## pristine Ru(0001), reaction Ru(C6H6)(chd) → C12H13Ru* + H* (by C-H scission; Ru(C6H6)(chd) = (benzene)(1,3-cyclohexadiene)ruthenium), A = 1.01 nm² per cell
optB88-vdW//r2SCAN+rVV10 results
remark: not checked against measurements
annealed-surface reaction energy, separated reactants to adsorbed products: -2.93 eV